Calculated properties

compound; symmetry; case; method; remark; result
the reaction MoHCp(CO)3* + O* → MoH(cyclo[CCHCHCHCH])(CO)3* + OH* on Mo(110); -; -; RPBE//rev-vdW-DF2; a much lower path may exist; transition-state energy relative to the separately adsorbed reactants 3.11 eV
N substituting for O near the a-Al₂O₃/a-InGaZnO₄ interface; -; d_int = 0.2 Å (in a-InGaZnO₄, from interface #1); r2SCAN; "one site in one model; the glass itself may hold the carrier; includes a wider rearrangement of the stack; the same calculation in HSE06 missed its lab check"; "+4/+2 CTL referenced to the VBM of amorphous InGaZnO₄ 0.92 eV; +2/0 CTL referenced to the VBM of amorphous InGaZnO₄ 1.31 eV; +2/-1 CTL referenced to the VBM of amorphous InGaZnO₄ 1.33 eV"
Kr + Pt system (two neutral atoms in free space); -; most stable electronic state found, E = 0 for the dissociated atoms; scalar-relativistic Hartree-Fock; not checked against measurements; "pair potential V(r) at r = 0.8 Å 612.2 eV; pair potential V(r) at r = 0.9 Å 377.2 eV; pair potential V(r) at r = 1 Å 234.2 eV"
the gas-phase dissociative electron attachment e⁻ + GaFCl → GaCl⁻ + F; -; -; B2GP-PLYP-D3(BJ)//ωB97X-D3(BJ); not checked against measurements; Eth (thermochemical, 0 K) 2.92 eV
solution-phase reaction H₂O₂ + GeH₂(GeH₃)₂ → H₂O + GeH₂(GeH₃)(OGeH₃) (solvent: water); -; purely implicit solvation in pure water, undissociated molecules at 1 M; ωB97M-V/SMD//B3LYP-D4; checked against only a few measurements; "reaction Gibbs energy ΔrG at 25 °C -341.5 kJ mol⁻¹; change in electronic energy on reaction -354.6 kJ mol⁻¹"
gaseous CuCp(N2); -; name: (cyclopentadienyl)(dinitrogen)copper; B2GP-PLYP-D3(BJ)//ωB97X-D3(BJ); "not checked against measurements; a structure keeps a stray imaginary mode"; adiabatic ionization energy 7.72 eV
Li₄Ba₃Sb₄; Immm; r²SCAN geometry, a < b < c setting; LAK; "without dispersion, so weakly bound layers or chains may lie too far apart; its Fermi surface is small, so slight doping could change this greatly; it has a gap, or nearly one, in some functional, so may be no metal"; ballistic conductance per unit area across the (111) plane 0.00765 ×10¹⁵ S/m²
O at the Σ11 (113)[1-10] symmetric tilt grain boundary in fcc Ir; -; one solute atom per 0.86 nm²; RPBE; only its sign in r2SCAN was checked against measurements; solute-induced change in the work of separation per solute atom in the Rice-Wang model, solute staying where cleavage leaves it (negative = embrittling) -2.36 eV
clean Co(0001); -; "MoO2Cl2 adsorbed on a full inhibitor layer of ethanol (bound by EtOH → C2H5O* + ½ H2; 5.4 per nm²), less one molecule per cell,, 1.47 nm² supercell"; transition-state theory on optB88-vdW//r²SCAN+rVV10; "not checked against measurements; the reference layer relaxed to a lower form; with estimated vibrations"; "Arrhenius activation energy of molecular desorption at 400 °C 1.92 eV; decadic logarithm of the molecular desorption rate constant in s⁻¹ at 250 °C -1.3; decadic logarithm of the molecular desorption rate constant in s⁻¹ at 400 °C 2.9; decadic logarithm of the molecular desorption rate constant in s⁻¹ at 550 °C 5.4"
amorphous InGaZnO_x (In/Ga/Zn molar ratio 5/1/6); -; "O atom (bonded to 1 In, 1 Ga and 1 Zn; 3.86 Å from the defect) at an O vacancy (charge +2; the missing O was bonded to 2 In and 1 Ga; nearest metals In at 2.2 Å, Ga at 2.5 Å, Zn at 3.2 Å, Zn at 3.3 Å and In at 3.3 Å)"; r2SCAN; "not checked against measurements; a learned potential made the glass; includes a lasting rearrangement of the glass; without the cell's charged background, about 0.2 eV higher per unit of positive charge; with the core hole its sign may differ"; "initial-state ΔBE(O 1s) vs. the O mean in the defect-free film -0.20 eV; defect-induced initial-state shift in the O 1s binding energy of the same atom -0.11 eV"
bare (010) surface of NiSi (space group Pnma, b < a and b < c); -; Si atom (bonded to 3 C and Cl) of intact adsorbed SiMe3Cl, θ = 0.89 nm⁻²; r²SCAN ΔSCF on r²SCAN+rVV10 geometries; "not checked against measurements; the thin slab distorts; the surface is metastable, as it has a lower form; at best metastable, as a reacted form is lower"; initial-state part of the Si 2p3/2 shift (relative to Si bonded to 3 C and Cl in gaseous SiMe3Cl, after adding the adsorbate-free surface's work function) 1.07 eV
TiN(111), with a full layer of NH in the places of the next N; -; band of the N-H stretch of NH bonded to three Ti (12 modes per cell), cell area 0.9 nm²; PBEsol; "not checked against measurements; an idealized termination"; integrated IR absorption intensity per cell, polarised along the surface normal 12 km/mol
Al₂La; Fd3̄m; Alᵢ center; r2SCAN; not checked against measurements; effective defect formation energy in the stoichiometric compound at 300 °C 2.86 eV
decomposition of adsorbed Al(acac)(N(CH₃)₂)2 to adsorbed Al(N(CH₃)₂)2 and adsorbed acetylacetonate on the Al/Ir-terminated (110) surface of IrAl; -; acac: acetylacetonate; rev-vdW-DF2; this method puts whole depositions too far uphill; ΔEr (each adsorbed species calculated separately) 0.19 eV
non-crystalline In-Zn oxide of metal composition In:Zn = 1:1; -; "In atom (bonded to 6 O; 3.47 Å from the defect) at an O vacancy holding one H (charge +1; as H on metal; the missing O was bonded to 1 In and 3 Zn; nearest metals Zn at 1.9 Å, Zn at 2.0 Å, Zn at 2.2 Å, In at 2.4 Å and Zn at 3.0 Å)"; HSE06 on r²SCAN geometries; "such values missed their lab check, which had only other elements; a learned potential made the glass"; C_Q(¹¹⁵In) 229 MHz
beta-Ga₂O₃; C2/m; S_O center, O site (CN = 3, two octahedral Ga neighbors), charge state 0, defect density 1e20 cm^-3, 300 K, single-mode relaxation time approximation; HSE06 (partly with r²SCAN force constants) + T-matrix and Boltzmann transport; the same calculation in r2SCAN missed its lab check; "phonon frequency at 50% thermal conductivity accumulation 2.2 THz; MFP at the 50% point of the phonon thermal conductivity accumulation function 78 nm"
vapor-phase AlF(OH) splitting into neutral AlF and OH fragments; -; -; r²SCAN-D4//ωB97X-D3(BJ); not checked against measurements; dissociation energy at 0 K 3.52 eV
Re adatom on a free-standing 1H-TaS₂ monolayer with a V_S2 column vacancy (top and bottom S of the same column missing); -; -; r²SCAN+rVV10 on rev-vdW-DF2 geometries; "this method missed its lab check; a second code binds it more weakly; noisy, as this method makes the sheet falsely magnetic"; "depth of the deepest binding site below the free-atom energy (positive if bound) 6.77 eV; transition-state energy for penetration relative to the free atom -4.31 eV"
AlN; -; C_N center, charge -1, atom: N with 4 Al at 1.87 to 1.92 Å, 3.1 Å from the defect; r²SCAN ΔSCF; such values missed their lab check; "N 1s binding energy shift with respect to the pristine bulk -0.63 eV; initial-state contribution to the N 1s core-level shift relative to the perfect crystal -0.61 eV; final-state relaxation contribution to the N 1s BE shift from the perfect-lattice value -0.02 eV"
one Li atom on suspended single-layer 1H-WS₂ with a vacancy cluster of one W plus three nearest-neighbour S atoms, cut from the top face; -; adsorption from the upper side, 77 sheet atoms per supercell; r²SCAN+rVV10; -; "HOMO energy relative to the vacuum level on the atom's side -5.08 eV; lowest unoccupied level relative to vacuum on the atom side -4.72 eV"
clean Rh(111); -; "surface Rh atom (bonded to H and 9 Rh; level with the adsorbate-free surface's top heavy atom; one of 3 alike) beside reacted HBr (split into Br (on Rh) and H (on Rh)), θ = 1.01 nm⁻²"; r²SCAN ΔSCF on r²SCAN+rVV10 geometries; other products may be lower; "Rh 3d5/2 core-electron binding energy (CEBE) from EF on a scale anchored to one measured line 306.81 eV; binding energy offset of the rhodium 3d5/2 photoemission peak from the substrate's own peak -0.41 eV; initial-state contribution to the substrate-referenced rhodium 3d5/2 binding-energy shift -0.46 eV; ΔBE_final(Rh 3d5/2) vs. substrate peak 0.05 eV"
rearranged form of bare monoclinic HfO2(001); -; recoil ejection of O from the surface, O knocked outward at 0° to the surface normal, no atom higher, 2 O-Hf bonds to the substrate, 1.06 nm² supercell at 0 K; r²SCAN molecular dynamics; not checked against measurements; "outward kinetic energy of escaped oxygen (estimated, 10.43 eV recoil) 0.33 eV; outward kinetic energy of escaped oxygen (estimated, 13.89 eV recoil) 3.91 eV"
polar orthorhombic (Pca21) ZrO2 with Ce on 6.25% of the cation sites; -; (111) film at -1% biaxial strain, one quasi-random Zr30Ce2O64 cell, uniform polarization reversal with oxygen crossing the cation planes, through Pbcm; PBEsol; not checked against measurements; "activation barrier for ferroelectric switching 130.7 meV per formula unit; energy of the switched state relative to the initial state, with the dopant sites unchanged 2.5 meV per formula unit; half of the polarisation reversal 2P_s along the c-axis 67.2 μC/cm2"
HfF4(100); -; ligand transfer F* + SiCl(CH3)3 → Cl* + SiF(CH3)3, which hands Cl to a top Hf atom (originally bonded to 6 F), 1.52 nm² cell; r²SCAN+rVV10; -; "Cl-Hf separation at the saddle point (bond formed in the reaction) 2.46 Å; Si-F separation at the saddle point (bond formed in the reaction) 2.13 Å; interatomic Si-Cl distance in the activated complex (bond cleaved by the reaction) 2.68 Å; interatomic F-Hf distance in the activated complex (bond cleaved by the reaction) 2.00 Å; lower bound on the imaginary frequency of the transition state 176 cm-1"
anatase cell of 8 TiO₂ units in which indium replaces 1 of the titanium atoms and fluorine replaces 1 of the oxygen atoms; -; lowest arrangement found, stress-free, space group Cmm2, the ideal anatase cell's axes a ≤ b; PBEsol; "not checked against measurements; includes local shifts around the defects"; "average polar displacement of Ti along a 0.000 Å; average Ti polar off-centering along b 0.000 Å; average polar displacement of Ti along c 0.047 Å; point-charge polarization with formal ionic charges 4.8 μC/cm2"
one Ti atom on free-standing monolayer 1H-MoS2 with two S vacancies, one in each face and as close as they can be, at 6% biaxial tension; -; where it lands, in a periodic sheet of 79 atoms; HSE06+rVV10 on r²SCAN+rVV10 geometries; -; "HOMO energy relative to the vacuum level on the atom's side -5.91 eV; lowest unoccupied level relative to vacuum on the atom side -5.03 eV"
the reaction SiI3N(C(CH3)(NCH3))(CH3)* → SiI2N(C(CH3)(NCH3))(CH3)* + I* on Ru/Si-terminated CsCl-type RuSi(110); -; -; rev-vdW-DF2; "not checked against measurements; a lower, chelated state may have been missed"; ΔEr (each adsorbed species calculated separately) -2.23 eV
RhAl(110) slab with one P atom substituted at the Al site 2.2 Å below its Al/Rh-terminated surface; -; -; rev-vdW-DF2; -; "vertical position of P above the clean surface's outermost atoms -2.12 Å; off-centre displacement of the phosphorus atom 0.07 Å; d_min(P–Rh) 2.34 Å; partial charge on P from Bader analysis 0.02 e; maximum relaxation distance of any host atom 0.15 Å"
2H-WSe2; P63/mmc; K on W's site; DD-RSH-CAM; -; "no-phonon line energy for hole trapping by the defect in charge state -2 0.87 eV; relaxation energy E_rel (hole capture, initial charge -2) 0.06 eV; PL peak position for radiative hole capture by the -2 charge state 0.81 eV; FWHM at 300 K of the luminescence from hole capture by a centre of charge -2 0.13 eV"
gas-phase reaction B(NEt2)3 + H2O → B(NEt2)2(OH) + HNEt2; -; -; ωB97M(2)//PBE0-D3(BJ); "not checked against measurements; the barrier from the reactants' complex may be much higher"; one-step activation enthalpy at 298 K relative to the separated reactants 104.6 kJ mol⁻¹
amorphous In-Ga-Zn oxide (In:Ga:Zn = 4:1:1); -; "In atom (bonded to 6 O; 3.97 Å from the defect) at an O vacancy holding one H (charge -1; as H on metal; the missing O was bonded to 1 In and 2 Ga; nearest metals Zn at 1.7 Å, In at 1.8 Å, In at 2.3 Å, In at 2.4 Å and Ga at 3.5 Å)"; HSE06 on r²SCAN geometries; "such values missed their lab check, which had only other elements; a learned potential made the glass; metals trap two of the electrons, and in HSE06 such forms are almost never as stable as charge +1"; C_Q(¹¹⁵In) -190 MHz
RuAl; Pm3̄m; randomly placed Al vacancies, 6.1 defects per 100 lattice sites, i.e. 12% of the Al sublattice; PBEsol; -; "minimum Al–Al nearest-neighbor distance 2.67 Å; smallest separation between any aluminum atom and its nearest ruthenium neighbour 2.43 Å; minimum Ru–Ru nearest-neighbor distance 2.27 Å"